At the ωB97M-V//r²SCAN+rVV10 level, the reaction SiH2Cl2(g) + H* → SiH2Cl* + HCl(g) (exchange with a surface group; the molecule's Cl atom bonds to the surface group's H atom, and the rest of the molecule stays on the surface) at a surface In atom on hydrogen-covered InN(0001) (75% H coverage of the top-layer atoms, lateral cell area 1.30 nm²) (remark: not checked against measurements) shows a precursor-state adsorption energy before reaction (negative = bound) of -0.76 eV.
At the r²SCAN ΔSCF on r²SCAN+rVV10 geometries level, a surface Al atom (bonded to 3 N, and to O of the adsorbate; 1.8 Å below the adsorbate-free surface's top heavy atom; Al-N 1.86 to 1.88 Å, Al-adsorbate O 1.93 Å) beside intact adsorbed acetylacetone (enol) on F/AlN(0001) at θ = 0.75 F per surface Al (at a coverage of 1.00/nm²) (remark: its lab check passed, but had no case like this; the slab has an unscreened polarization field; a bond of the surface opens) shows a core-hole screening contribution to the Al 2p3/2 BE shift relative to the substrate signal of 0.20 eV.
According to HSE06 ΔSCF on r²SCAN+rVV10 geometries, an F atom (in C4F5; bonded to C, and to Si of the surface) of reacted octafluorocyclobutane (split into C4F5 (on N and Si) and 3 × F (on Si)) on bare β-Si3N4(0001) (coverage 0.67 per nm²) (remark: not checked against measurements; the surface is metastable, as it has a lower form; other products may be lower) has a F 1s XPS chemical shift referenced to the F atom bonded to C in the free C4F8 molecule of -1.25 eV.
According to DD-r²SCAN, the vacancy-antimony pair (Vac_Ge–Sb_Ge) in diamond-cubic Ge (ground-state configuration in each charge state) has a relaxation volume ΔV_rel of the 0 charge state of -8.0 Å^3, a min. slope of formation energy vs. (001) biaxial tensile strain across orientational variants of the defect, charge 0 of 8 meV/%, a largest (most positive or least negative) strain derivative of the formation energy among defect orientations, (001) biaxial tension, q = 0 of 128 meV/%, a strain sensitivity of the defect formation energy under [110] uniaxial tensile stress, signed minimum over orientations (q = 0) of -13 meV/% and a strain sensitivity of the defect formation energy under [110] uniaxial tensile stress, signed maximum over orientations (q = 0) of 125 meV/%.
According to r2SCAN, ZnS (P63mc) (wurtzite structure, in tension along [0001], other stresses relaxed) (remark: this method missed its lab check) has an ideal tensile strength (first maximum of the true stress) of 12.9 GPa and a theoretical strength as a fraction of the modulus of elasticity E of 0.100.
According to r²SCAN ΔSCF, a Ga atom (with a share of the trapped electrons; neighbours O at 1.86, 1.94 and 1.95 Å; nearest metal Ga at 2.53 Å; 1.42 Å from the defect) at an O vacancy with one H 2.6 Å away (charge -1; as H on metal; the missing O was bonded to 3 Ga; the metals nearest to the vacant site are Ga at 1.4 Å, Ga at 1.6 Å, Ga at 2.2 Å, Ga at 3.4 Å and Zn at 3.4 Å) in amorphous Ga-Zn oxide (Ga:Zn = 2:1) (remark: not checked against measurements; a learned potential made the glass; metals trap two of the electrons; without the cell's charged background, about 0.2 eV higher per unit of positive charge) has a Ga 2p chemical shift in binding energy, referenced to the average of all Ga sites in the defect-free film of -0.50 eV.
According to r²SCAN+rVV10, the reaction O-SiH3* + glycol → O-SiH2(OCH2CH2OH)* + H2 (co-reactant's ligand exchange; following O-H* + SiH3(NiPr2) → O-SiH3* + HNiPr2; the grafted Si is bonded to one O of the surface) on (101) face of α-cristobalite (SiO2) bearing 4.9 single silanols (≡Si–OH) per square nanometre (1.63 nm² supercell) has an E_HOMO (slab, vs. vacuum, before reaction) of -8.12 eV, a lowest unoccupied eigenvalue of the slab prior to the step (E_vac = 0) of -1.52 eV and an out-of-plane dipole moment change per cell from the starting surface to the transition state (outward positive) of 0.48 e Å.
According to HSE06, Mg on B's site next to interstitial H in h-BN (P63/mmc) (at the measured lattice, charge +1, spin 1/2, about C1 symmetry, nucleus: N with 2 B at 1.44 Å and 1 Mg at 2.00 Å, with the most spin) has a l = 1 component of the spin population in the atom's PAW sphere of 0.406 electrons.
At the PBEsol at r²SCAN's lattice level, the silicon-phosphorus pair (Si_C–P_C) in 4H-SiC (P6_3mc, No. 186) (4H polytype, charge +1, Cs symmetry, local vibrational mode: the 3rd highest of 3, mainly a stretch of Si-Si, in a phonon gap) (remark: its lab check passed, but had no case like this) shows an ω_harm of 637 cm-1.
According to CCSD(T)//ωB97X-D3(BJ), the gas-phase dissociative electron attachment e⁻ + 1,2,4,5-C6H2F4 → C6HF4 (SMILES Fc1[c]c(F)c(F)cc1F) + H⁻ (parent molecule: 1,2,4,5-tetrafluorobenzene) (remark: not checked against measurements) has a thermochemical threshold at 0 K of 4.33 eV.
At the r2SCAN level, As grain-boundary diffusion in fcc Rh along the Σ5 (210)[001] symmetric tilt boundary (remark: this method missed its lab check) shows a vacancy-mediated migration barrier of substitutional As on Rh sites along [001], as an As–vacancy pair of 0.88 eV, a vacancy-mediated migration barrier of substitutional As on Rh sites along [1-20], as an As–vacancy pair of 1.65 eV, a migration energy of the As interstitial or interstitialcy along [001] of 0.99 eV and a migration energy of the As interstitial or interstitialcy along [1-20] of 1.61 eV.
At the r2SCAN level, an O atom (neighbours Ga at 1.81 Å (which has 4 O), Zn at 1.94 Å (3 O), In at 2.09 Å (5 O); 2.86 Å from the defect) at an O vacancy (charge 0; the missing O was bonded to 1 Ga and 3 Zn; nearest metals Zn at 1.6 Å, Ga at 1.7 Å, Zn at 2.3 Å, Zn at 2.5 Å and In at 3.2 Å) in a-InGaZnO (In:Ga:Zn = 3:2:1) (remark: not checked against measurements; a learned potential made the glass; with the core hole its sign may differ) shows an initial-state O 1s binding energy relative to the average for oxygen in the defect-free film of 0.05 eV and a change in the atom's initial-state O 1s binding energy on introducing the defect of 0.36 eV.
At the r²SCAN on r²SCAN+rVV10 geometries level, the reaction Ta-N + CH3OH → Ta-OCH3 + H-N of one molecule with one Ta-N bond in glassy Ta3N5 (minimum over the sampled bonds of this type) (remark: the same calculation in r2SCAN+rVV10 missed its lab check on reaction energies; a learned potential made the glass; the search is unsure in glasses with a metal; the attacked bond doesn't fully break) shows a reaction energy relative to the gas-phase molecule and the pristine glass (negative = exothermic) of 0.54 eV.
According to DD-PBE0 on r²SCAN geometries, an extra Ag atom in hydrogenated amorphous silicon carbonitride (SiCN:H) with 21% H (charge -1, Fermi level at mid-gap, mean over cells' lowest sites) (remark: not checked against measurements; the glass is a bond-switching model; the guest binds to a flaw of the glass in some cells; the glass settled further in some cells) has a solution energy referenced to the isolated Ag atom of -0.83 eV.
According to HSE06, a Ge vacancy near the interface of SiO2 on relaxed Si0.25Ge0.75(001) (3.3 Å into the Si0.25Ge0.75 from interface 2, at a site bonded to 3 Ge + 1 Si, Fermi level at the VBM of Si0.25Ge0.75, against Ge) (remark: one site in one model; not checked against measurements) has a formation energy (q = +1) of 3.60 eV and a formation energy (q = -3) of 5.25 eV.
According to HSE06, hydrogen interstitial (H_i) in amorphous In-Mg oxide with In:Mg = 5:1 (Fermi level at the conduction band edge, relative to ½H2) (remark: a learned potential made the glass; not checked against measurements; some of its traps are shallow in r2SCAN, and may ionise in a larger cell) has a standard deviation of the formation energy over sites, charge state -1 of 0.37 eV.
At the r²SCAN on r²SCAN+rVV10 geometries level, one Ar atom in amorphous GeO2 (remark: not checked against measurements; a learned potential made the glass) shows an incorporation energy at the lowest-energy site (relative to the isolated gas species, negative if bound, median of 5 supercells) of -0.06 eV.
At the r²SCAN on HSE06 geometries level, the tantalum-aluminum pair (Ta_Hf–Al_Hf) in HfO2 (Pca2_1, No. 29) (charge +1, spin 1/2, about C1 symmetry, nucleus: Hf with 7 O at 2.02 to 2.46 Å, 2.46 Å from the atom with the most spin) (remark: the electron may be partly the host's own; the isotropic part lacks core polarization) shows a ¹⁷⁷Hf isotropic hyperfine parameter a_iso of -9.38 MHz and a ¹⁷⁷Hf dipolar HFC A_dip (A∥ = A_iso + 2A_dip) of 0.36 MHz.
At the HSE06 on r²SCAN+rVV10 geometries level, vacancy-compensated Li-doped Pca2₁ Hf0.5Zr0.5O2, Li on 6.25% of cation sites and vacancies on 4.69% of O sites (zero stress, one Hf15Zr15Li2O61 SQS supercell, coherent switching path through the t-phase) (remark: not checked against measurements; the polar phase is strongly distorted) shows a ferroelectric switching barrier of 13.2 meV per formula unit.
At the r2SCAN level, S on N's site next to Sc on Ga's site in wurtzite GaN (P63mc) (charge +1, C3v symmetry, local vibrational mode: the 2nd highest of 2, mainly a stretch of Sc-S, in a phonon gap) shows a fractional contribution of the defect's sulfur atom to the kinetic energy of the mode of 0.69, a kinetic energy fraction of the mode localized on a Sc neighbor at 2.47 Å from the defect S of 0.17, a largest single-atom fractional contribution to the mode kinetic energy among the 3 Ga neighbors 2.25 Å away from the S of the defect of 0.04, a fraction of the mode's kinetic energy on a Ga atom 2.25 Å from the defect's S atom (2nd largest fraction among 3 such atoms) of 0.03, a squared amplitude of the normalised mass-weighted eigenvector on a Ga atom 2.25 Å from the defect S, 3rd largest of 3 such values of 0.02 and an angle between the c axis and the displacement of the defect S atom of 4 °.
According to harmonic transition-state theory on optB88-vdW//rev-vdW-DF2, Hf(NH3)Br2(ad) → Hf(HBr)(NH2)Br(ad) on HfN(100) (Hf/N-terminated) (remark: the same calculation in rev-vdW-DF2 missed its lab check on barriers; only an estimate, as no saddle converged) has a log10 k_fwd (s⁻¹) at 200 °C of -2.7, a log10 k_fwd (s⁻¹) at 300 °C of 0.0, a log10 k_fwd (s⁻¹) at 400 °C of 1.9 and a log10 of the reverse rate constant in s⁻¹ at 300 °C of 11.4.
According to HSE06, an O vacancy near the interface of a SiO2 layer on the polar faces of Al0.25Ga0.75N (within amorphous SiO2, 2.6 Å from interface 1 (Al0.25Ga0.75N (0001), metal face, against SiO2), 2 Si neighbours at the site) (remark: one site in one model) has a net spin magnetic moment in charge state +2 of 0.00 μB and a shortest Si···Si separation across the vacancy, charge state +2 of 3.98 Å.
According to RPBE at r²SCAN's lattice, the vacancy-nitrogen pair (Vac_O–N_O) in cuprite Cu2O (charge -1, Cs but nearly C3v symmetry, local vibrational mode: the highest of 3) (remark: its lab check passed, but had no case like this; the structure may be metastable in r2SCAN) has an ω_harm of 727 cm-1.
According to r²SCAN with a full core hole, an O atom (neighbours Zn at 1.98 Å (which has 4 O), In at 2.08 Å (5 O), In at 2.15 Å (6 O)) in indium zinc oxide (amorphous, 5 In per 1 Zn) (defect-free, melt-quenched sample 3, broadened by 1 eV, energy scale aligned to the experimental peak of ZnO) (remark: not checked against measurements; a learned potential made the glass) has an O K-edge σ_abs at peak 1 of 3 of 0.91 Mb, an absolute height of the 2nd of 3 peaks in the oxygen K-edge absorption spectrum of 0.73 Mb and an O K-edge XANES peak cross-section (peak 3 of 3) of 0.41 Mb.